First-principles data

formula  system  method  remark  result
SiF₃–OSiH₃ + H2O (aqueous Si–O cleavage assisted by H₂SO₄, SiO₂ cluster model)  3 further explicit waters, etchant at 1 mol/L, its parts already together, associative path  PBE0-D3(BJ)/SMD//B3LYP-D4  this method missed its lab check  free energy of the pre-reaction complex with respect to the isolated reactants at 25 °C 30.7 kJ/mol; G(TS1) − G(separated reactants) for Si–O formation at 25 °C 50.7 kJ/mol; Gibbs free energy of the first intermediate (adduct) relative to the separated reactants at 25 °C 30.1 kJ/mol; Gibbs free energy change from the separated reactants to the second intermediate, an adduct, at 25 °C 40.9 kJ/mol; Gibbs free energy change at 25 °C from the isolated reactants to the third transition state (transfer of hydrogen) 45.2 kJ/mol; relative Gibbs energy of intermediate 3 (adduct, 25 °C, separated reactants = 0) 39.2 kJ/mol
In-Ga-Zn oxide (amorphous, 5:1:6 metal atomic ratio)  O atom (of a hydroxyl; neighbours Zn at 2.08 Å (which has 4 O), Zn at 2.13 Å (5 O), Zn at 2.16 Å (5 O); H at 0.978 Å; 0.98 Å from the defect) at interstitial H (charge -1; as a hydroxyl; nearest metals Zn at 2.3 Å, Zn at 2.4 Å, Zn at 2.8 Å, Zn at 2.8 Å and In at 2.8 Å)  HSE06 ΔSCF on r²SCAN geometries  a learned potential made the glass; it may ionize in a larger cell; metals trap two of the electrons, and in HSE06 such forms are almost never as stable as charge +1; includes a lasting rearrangement of the glass; without the cell's charged background, about 0.2 eV higher per unit of positive charge  E_B(O 1s) − ⟨E_B(O 1s, defect-free film)⟩ 0.78 eV
cleavage of the Si–Ge bond by aqueous HF₂⁻ in the SiH(GeH₃)(SiH₃)-GeH₃ cluster model of SiGe  3 further explicit waters, etchant at 1 mol/L, associative path  LC-ωPBE-D3(BJ)/SMD//B3LYP-D4  this method missed its lab check; no saddle was found, so a constrained structure stands in for it  ΔG‡(TS2) with respect to the separated reactants for Si–Ge bond scission at 25 °C 114.3 kJ/mol
H-covered Si(111)  reaction SiCl2(g) + H* → SiHCl2* (insertion in a surface bond) at a surface Si atom, 1.15 nm² cell  ωB97M-V//r²SCAN+rVV10  not checked against measurements  E_a from the adsorbed state 0.60 eV; E_TS relative to separated reactants 0.32 eV; reverse barrier 2.04 eV; overall kinetic barrier (largest cumulative energy climb between any state and a later one) 0.60 eV